First-principles data

At the BLYP level, the alpha′-Ag3In(111) surface (space group Pm-3m, cubic) (slab thickness = 9.8 Å) shows a work function of 4.1 eV.

At the DFT-PBE level, the L12 Ni3Pt(111) surface (slab thickness = 4.2 Å) shows a work function of 5.2 eV.

At the DFT-PBEsol level, the hexagonal Cd3Sc(0001) surface (space group P63/mmc, hexagonal) (slab thickness = 4.8 Å) shows a work function of 4.1 eV.

At the DFT-PBEsol level, the (010) surface of W3Mo2 (space group Fmmm) (6.7 Å film) shows a work function of 4.9 eV.

At the DFT-PBEsol level, the trigonal C3NbTa2(10-10) surface (space group P-3m1, trigonal) (slab thickness = 8.2 Å) shows a work function of 4.3 eV.

At the DFT-PBE level, the orthorhombic NaSn2(100) surface (space group Fmmm, orthorhombic) (slab thickness = 4.7 Å) shows a work function of 3.6 eV.

At the DFT (LDA) level, a nanosheet of monoclinic HfS4V (space group P2/m, monoclinic) (2-layer) shows a work function of 6.0 eV.

According to DFT-PBE, the orthorhombic Ge4NbTi(110) surface (space group F222, orthorhombic) (slab thickness = 8.7 Å) has a work function of 4.1 eV.

According to DFT-PBEsol, the tetragonal AlAsW(110) surface (space group I4mm, tetragonal) (slab thickness = 4.6 Å) has a work function of 4.3 eV.

At the DFT (LDA) level, the rhombohedral ordered InP0.5As0.5(11-20) surface (space group R-3m, rhombohedral) (slab thickness = 3.9 Å) shows a work function of 4.8 eV.

At the DFT-r2SCAN level, the trigonal CMoNTa(11-20) surface (space group P3m1, trigonal) (slab thickness = 4.4 Å) shows a work function of 4.0 eV.

At the DFT-PBE level, the (111) surface of Cu (space group Fm-3m) (12.6 Å film) shows a work function of 4.8 eV. When it is measured, the work function is 4.85 eV ((111) face).

At the DFT-PBEsol level, the (010) surface of GdYGe2 (space group Amm2) (4.3 Å film) shows a work function of 3.7 eV.

At the DFT-PBEsol level, the orthorhombic Co2Fe2Mn(001) surface (space group Immm, orthorhombic) (slab thickness = 18.4 Å) (remark: doubtful) shows a work function of 4.4 eV.

According to DFT-PBEsol, the orthorhombic VW(010) surface (space group Cmmm, orthorhombic) (slab thickness = 8.8 Å) has a work function of 4.9 eV.

At the DFT-PBEsol level, the (110) surface of WMoN (space group P2/m) (9.9 Å film) shows a work function of 4.2 eV.